DFT results

tungsten atom replacing aluminum at the Σ3 [11̄0](112) symmetric tilt grain boundary in RhAl of CsCl type, one solute per 0.87 nm² of GB, occupying the Al site that is most compressed; r2SCAN (remark: not checked against measurements); ΔE_seg from a substitutional site in bulk RhAl (negative = attractive): -0.67 eV
substitutional Mn on Rh sites at the RhAl(110)/O-terminated α-quartz SiO₂(0001) coincidence interface, 1.25 nm² of interface per solute atom, surface cell ratio 10:6, relative rotation 0°, residual SiO₂ strain 0.9% / -1.1%; PBEsol (remark: not checked against measurements; an idealized interface, with no sites tried inside the SiO2; the partner has distorted); impurity segregation energy at the most favourable site with respect to a substitutional lattice site in bulk RhAl (negative = exothermic): -2.35 eV